DFT results

ordered AgAl<sub>0.25</sub>Ga<sub>0.75</sub>Te<sub>2</sub> (P1)
functional: DFT (PBEsol)
volume per atom: 29 Å^3/atom

K<sub>2</sub>BiRuO<sub>6</sub> (Fm-3m), cell parameters taken from K<sub>2</sub>NbRuO<sub>6</sub>
functional: r2SCAN meta-GGA
net spin moment: 0.3 μB/atom